Calculated properties

Compound  Symmetry  Theory  Lattice parameter along the a axis [Å]
NbFeIrAl  F-43m  PBEsol  6.064